- ordered Mg0.7Cd0.3O [No. 123]: r²SCAN volume 10.7 Å^3/atom
- rocksaline MgN2W: r²SCAN volume 9.7 Å^3/atom